Simulation summary

PBEsol run on CdSe (P42/mnm), (100) surface, 11.1 Å film finished: γ_surf = 0.22 J/m²
MACE-MPA-0 (machine-learned potential) run on IrNi5 (No. 189), (10-10) slab, 15.0 Å thick layer finished: γ_surf = 2.36 J/m²
PBEsol run on NaMn3O6 (No. 12), (100) slab, 9.4 Å thick layer finished: γ_surf = 1.09 J/m²
PBEsol run on Rb2PdO2 (Cmc21), (010) surface, 22.3 Å film finished: γ_surf = 0.58 J/m²